Calculated properties

ωB97X-D3(BJ) predicts that the gas-phase protolytic ligand exchange SiH2(N(CH3)2)(NH2) + NH3 → SiH(N(CH3)2)(NH2)2 + H2 has a S(products) − S(reactants) at 298 K and 1 bar of -36.1 J/(mol K) and a zero-point vibrational energy contribution to the heat of reaction of -14.8 kJ/mol.
ωB97X-D3(BJ) predicts that the ligand redistribution In(CH3)3(g) + GeH4(g) → InH(CH3)2(g) + GeH3CH3(g) has a S(products) − S(reactants) at 298 K and 1 bar of 2.2 J/(mol K) and a zero-point vibrational energy contribution to the heat of reaction of 1.8 kJ/mol.
ωB97X-D3(BJ) gives the gas-phase abstraction Ru(cod)(CO)3 + Cl → Ru(cyclo[CH2CH2CHCHCH2CHCHCH])(CO)3 + HCl (cod: 1,5-cyclooctadiene) a S(products) − S(reactants) at 298 K and 1 bar of 30.7 J/(mol K) and a zero-point vibrational energy contribution to the heat of reaction of -18.5 kJ/mol.
ωB97X-D3(BJ) predicts that the gas-phase proton-transfer reaction SiCl3I + HI → SiCl2I2 + HCl has a S(products) − S(reactants) at 298 K and 1 bar of 1.6 J/(mol K) and a zero-point vibrational energy contribution to the heat of reaction of 1.6 kJ/mol.
ωB97X-D3(BJ) predicts that the gas-phase elimination of N,N'-dimethylacetamidine from Rh(Me-amd)(CO)2 + HCOOH, forming Rh(HCOO)(CO)2 (HMe-amd: N,N'-dimethylacetamidine, Me-amd: N,N'-dimethylacetamidinate) has a S(products) − S(reactants) at 298 K and 1 bar of 8.1 J/(mol K).
ωB97X-D3(BJ) predicts that MoF6 + Si2Cl6 → Mo(SiCl3)F5 + SiCl3F (silylation, gas phase) has a S(products) − S(reactants) at 298 K and 1 bar of 21.7 J/(mol K) and a zero-point vibrational energy contribution to the heat of reaction of 1.4 kJ/mol.
PBE0-D3(BJ) gives the gas-phase reaction Pt(MeCp)Me3 + NH3 → PtMe3(NH2) + MeCpH (remark: not checked against measurements) a reaction entropy at a temperature of 298 K and a pressure of 1 bar of 38 J/(mol K).
ωB97X-D3(BJ) predicts that the gas-phase protolysis Cu(iPr-amd) + CH3OH → Cu(CH3O) + HiPr-amd (HiPr-amd: N,N'-diisopropylacetamidine, iPr-amd: N,N'-diisopropylacetamidinate) has a S(products) − S(reactants) at 298 K and 1 bar of 19.7 J/(mol K).
ωB97X-D3(BJ) gives the gas-phase addition of CH3OH onto Mo((CH3)3CN)2(N(CH3)2)2, yielding the adduct Mo((CH3)3CNH)((CH3)3CN)(N(CH3)2)2(CH3O) a S(products) − S(reactants) at 298 K and 1 bar of -213.9 J/(mol K) and a zero-point vibrational energy contribution to the heat of reaction of 15.2 kJ/mol.
ωB97X-D3(BJ) gives the gas-phase proton-transfer reaction InH2F + H2 → InH3 + HF a S(products) − S(reactants) at 298 K and 1 bar of 7.1 J/(mol K) and a zero-point vibrational energy contribution to the heat of reaction of 6.8 kJ/mol.
ωB97X-D3(BJ) predicts that Ir(C2H4)(acac) + CH3CH2I → Ir(C2H4)(C2H5)(acac)I (gas phase, oxidative addition) (acac: acetylacetonate) has a S(products) − S(reactants) at 298 K and 1 bar of -192.5 J/(mol K) and a zero-point vibrational energy contribution to the heat of reaction of 7.8 kJ/mol.